First-principles data

Calculations on the v_N⁰ defect (site 4 of 7) in monoclinic Al₄Ga₄N₇P (space group Cm, no. 8) (pure-element reservoirs, 32-atom supercell) with r²SCAN+D3(BJ)-ATM yield an energy of formation of 4.14 eV.
Calculations on monoclinic Zr₄Hf₂CO₂ (space group C2/m, no. 12) with SevenNet-0 (machine-learned potential) yield a volume per atom of 16.3 Å³/atom.
Calculations on P substituting for S (next to 2 Mo and 1 V) in V2TiMoS8 (space group Pmm2) (6.25% P) with rVV10 (remark: doubtful: the cells may be in different spin or electronic states, so their differences needn't come from the stated change) yield a spin polarization near E_F of 20.15 % and a M_tot per cell of 1.692 μ_B.
Calculations on the Cu_Pt⁰ defect (site 2 of 3) in orthorhombic ZnCu₆Pt₅ (space group Immm, no. 71) (36-atom simulation cell) with r2SCAN meta-GGA (remark: doubtful: the average over energy may be far from the value at the Fermi level itself, and can even change the other way) yield a near-Fermi-level density of states (DOS, window half-width ≈ 0.4 eV) of 0.516 states/eV per atom.